Within HSE06 hybrid DFT, the C-site vacancy in the interface region of SiO2 on a 4H-SiC(1-100) substrate (in 4H-SiC, d = 2.1 Å from interface 2, site CN = 4 (Si)) (remark: one site in one model; the defect moves or rebonds away from this site; this method missed its lab check; includes rebonding) is found to have a vertical transition level for charge +1 to 0 above the VBM of 4H-SiC of 2.93 eV, an ionic relaxation energy in charge state 0 after a vertical transition from charge state +1 of 0.71 eV, a vertical transition level for charge 0 to +1 above the VBM of 4H-SiC of 0.78 eV, an ionic relaxation energy in charge state +1 after a vertical transition from charge state 0 of 1.43 eV and a 1D configuration coordinate offset ΔQ, charge states +1/0 of 12.5 amu^½ Å.

C_i near the Al2O3/4H-SiC(0001) interface (a-Al2O3 on 4H-SiC(0001), Si face, interface 1, 3.1 Å into the Al2O3, neighbours 1 Al, 2 O at q = +2, 4 Al at q = -4) was studied in HSE06 hybrid DFT (remark: one site in one model; a metastable level; this method missed its lab check), where its vertical transition level for charge 0 to -1 above the VBM of 4H-SiC equals 3.13 eV, its ionic relaxation energy in charge state -1 after a vertical transition from charge state 0 equals 1.28 eV, its vertical transition level for charge -1 to 0 above the VBM of 4H-SiC equals 0.59 eV, its ionic relaxation energy in charge state 0 after a vertical transition from charge state -1 equals 1.26 eV and its 1D configuration coordinate offset ΔQ, charge states 0/-1 equals 2.0 amu^½ Å.